Crystal  Symmetry  System  Method  Result
rhombohedral SnBi<sub>2</sub>PbO<sub>6</sub>  R3, No. 146  -  HSE06 hybrid DFT  computed energy gap 3.40 eV
orthorhombic Co<sub>2</sub>YP<sub>2</sub>  Fmmm, No. 69  -  r2SCAN+rVV10  net spin moment 0.32 μ_B/atom
orthorhombic AlPd<sub>2</sub>  Cmc2<sub>1</sub>, No. 36  -  GGA-PBEsol  minimum optical phonon frequency ω<sub>min</sub> at the Γ point (imaginary modes negative) 62.57 cm^-1
tetragonal Co<sub>3</sub>Ta<sub>8</sub>C  P422, No. 89  -  MACE-MPA-0 (machine-learned potential)  C<sub>44</sub> 68.91 GPa; Hill-averaged Poisson ratio 0.368; aggregate compressional wave velocity V<sub>P</sub> 4.698 km s⁻¹; aggregate shear-wave velocity V<sub>S</sub> 2.148 km s⁻¹; elastic-constant Debye temperature T<sub>D</sub> 292.4 K
monoclinic InRhBr<sub>6</sub>  C2, No. 5  -  rVV10  G<sub>VRH</sub> 9.71 GPa; E<sub>Hill</sub> 25.07 GPa; Hill-averaged Poisson ratio 0.291
rhombohedral ordered Cd<sub>0.2</sub>Zn<sub>0.8</sub>S<sub>0.4</sub>Te<sub>0.6</sub>  R3m, No. 160  +1.6% biaxial strain in the (10-10) plane  HSE06 hybrid DFT  minimum optical phonon frequency ω<sub>min</sub> at the Γ point (imaginary modes negative) 29.72 cm^-1
rhombohedral HfTeF<sub>2</sub>  R3m, No. 160  -  GGA-PBEsol  elastic-constant Debye temperature T<sub>D</sub> 302.8 K
tetragonal SnAg  I4<sub>1</sub>/amd, No. 141  -  PET-OMat-S (machine-learned potential)  average volume per atom 22.3 A^3/atom
Sc3Zn2Ga  P-3m1  +1.6% biaxial strain in the (0001) plane  HSE06 hybrid DFT  average volume per atom 19.3 A^3/atom
Ga2AlPN2  Imm2  -  DFT-LDA  density of electronic states g(E) within roughly 0.2 eV on either side of the Fermi level 0.051 states/eV per atom
BaIr  P63/mmc  -  DFT-LDA  computed energy gap 0.00 eV
cubic ZrSc<sub>3</sub>  Pm-3m, No. 221  -  HSE06 hybrid DFT  computed energy gap 0.00 eV